1. Y3TaO7 [C2221], at 300 K: r²SCAN lattice thermal conductivity along the a axis 2.2 W/(m·K), κL,b 2.2 W/(m·K), lattice part of the thermal conductivity along c 3.3 W/(m·K)
2. Cu6WSiS8 [P63mc], at 300 K: r²SCAN κL 5.5 W/(m·K), lattice thermal conductivity without isotope scattering 5.6 W/(m·K), lattice thermal conductivity κL for 100 nm grains 2.2 W/(m·K), phonon thermal diffusivity 2.8 mm²/s, constant-volume volumetric heat capacity ρc_v 1.99 MJ/(m³ K), Cv-weighted anharmonic phonon linewidth as % of frequency 2.2
3. Au3CsS2 [P-3m1], at 300 kelvin: r2SCAN+rVV10 lattice thermal conductivity along the a axis 0.76 W/(m·K), κL,b 0.76 W/(m·K), lattice part of the thermal conductivity along c 0.44 W/(m·K)
4. Mg2O4Pd [Cmmm], at 600 kelvin: r²SCAN κL 12 W/(m·K), lattice thermal conductivity without isotope scattering 12 W/(m·K), lattice thermal conductivity κL for 100 nm grains 8.9 W/(m·K), phonon thermal diffusivity 3.3 mm²/s, constant-volume volumetric heat capacity ρc_v 3.52 MJ/(m³ K), Cv-weighted anharmonic phonon linewidth as % of frequency 2.5
5. Ni3(AsO4)2 [Cmce], at 300 K: r2SCAN+U lattice thermal conductivity along the a axis 15 W/(m·K), κL,b 13 W/(m·K), lattice part of the thermal conductivity along c 17 W/(m·K)
6. AlCu4In3Se8 [P1], at 300 kelvin: r²SCAN κL 5.2 W/(m·K), lattice thermal conductivity without isotope scattering 5.2 W/(m·K), lattice thermal conductivity κL for 100 nm grains 1.9 W/(m·K), phonon thermal diffusivity 3.1 mm²/s, constant-volume volumetric heat capacity ρc_v 1.65 MJ/(m³ K), Cv-weighted anharmonic phonon linewidth as % of frequency 3.0
7. pyroxene Ge2NaO6V, at 300 kelvin: r2SCAN+U lattice thermal conductivity along the a axis 4.0 W/(m·K), κL,b 4.1 W/(m·K), lattice part of the thermal conductivity along c 5.7 W/(m·K)
8. CuInS4Si [I-4], at 300 kelvin: r²SCAN lattice thermal conductivity along the a axis 6.9 W/(m·K), κL,b 6.9 W/(m·K), lattice part of the thermal conductivity along c 9.7 W/(m·K)
9. MgNiO2 [P4/mmm], at 300 K: r2SCAN+U κL 44 W/(m·K), lattice thermal conductivity without isotope scattering 47 W/(m·K), lattice thermal conductivity κL for 100 nm grains 19 W/(m·K), phonon thermal diffusivity 13 mm²/s, constant-volume volumetric heat capacity ρc_v 3.48 MJ/(m³ K), Cv-weighted anharmonic phonon linewidth as % of frequency 1.0
10. Ba2GaS5Sc [Cmc21], at 600 kelvin: r2SCAN+rVV10 κL 1.4 W/(m·K), lattice thermal conductivity without isotope scattering 1.4 W/(m·K), lattice thermal conductivity κL for 100 nm grains 1.1 W/(m·K), phonon thermal diffusivity 0.86 mm²/s, constant-volume volumetric heat capacity ρc_v 1.63 MJ/(m³ K), Cv-weighted anharmonic phonon linewidth as % of frequency 3.7
11. BaP4Te2 [Pnma], at 300 K: r2SCAN+rVV10 κL 2.2 W/(m·K), lattice thermal conductivity without isotope scattering 2.3 W/(m·K), lattice thermal conductivity κL for 100 nm grains 1.9 W/(m·K), phonon thermal diffusivity 1.6 mm²/s, constant-volume volumetric heat capacity ρc_v 1.36 MJ/(m³ K), Cv-weighted anharmonic phonon linewidth as % of frequency 0.97
12. FNbO3Zn [C2/m], at 300 kelvin: r²SCAN lattice thermal conductivity along the a axis 3.3 W/(m·K), κL,b 6.4 W/(m·K), lattice part of the thermal conductivity along c 5.4 W/(m·K)